Calculated properties

formula & case & theory & remark & solute segregation energy, referenced to a substitutional site in bulk CoSi$_{2}$ (negative values favour segregation) [eV] \\
\hline
S substituting for Co at the Σ5 (310)[001] symmetric tilt grain boundary in fluorite CoSi2 & substituting for Co on the boundary plane, one solute atom per 0.89 nm² & DFT (r2SCAN) & not checked against measurements; a lower, rearranged form isn't counted & -0.48 \\